At the r2SCAN+rVV10 with independent particles and HSE06's gap level, CsCdAs (P63/mmc) shows a variation of the optical absorption onset with polarisation of 1.38 eV, an electronic contribution to the relative permittivity at the independent-particle level of 10.22, a maximum theoretical power conversion efficiency (PCE) of a solar absorber layer 500 nm thick of 16.8 % and an α at λ = 589 nm of 16.62 per μm.

At the r2SCAN with independent particles and HSE06's gap level, orthorhombic Al2Te3 (#36) (gap: HSE06, wavelength: 589, thickness: 500) shows a variation of the optical absorption onset with polarisation of 0.64 eV, an α at λ = 589 nm of 0.95 per μm, a maximum theoretical power conversion efficiency (PCE) of a solar absorber layer 500 nm thick of 9.8 % and an electronic contribution to the relative permittivity at the independent-particle level of 7.49.

According to r2SCAN+rVV10 with independent particles and HSE06's gap, orthorhombic Ag3PTe4 (#31) has a variation of the optical absorption onset with polarisation of 0.36 eV, an electronic contribution to the relative permittivity at the independent-particle level of 11.45, a maximum theoretical power conversion efficiency (PCE) of a solar absorber layer 500 nm thick of 19.4 % and an α at λ = 589 nm of 20.59 per μm.

According to r2SCAN with independent particles and HSE06's gap, Ba2AuO3 (C2/m) has a variation of the optical absorption onset with polarisation of 0.49 eV, an electronic contribution to the relative permittivity at the independent-particle level of 5.22, a maximum theoretical power conversion efficiency (PCE) of a solar absorber layer 500 nm thick of 5.4 % and an α at λ = 589 nm of 0.00 per μm.

According to r2SCAN with independent particles and HSE06's gap, monoclinic GaN3 (#15) has a variation of the optical absorption onset with polarisation of 0.34 eV, an electronic contribution to the relative permittivity at the independent-particle level of 5.20, a maximum theoretical power conversion efficiency (PCE) of a solar absorber layer 500 nm thick of 4.9 % and an α at λ = 589 nm of 0.00 per μm.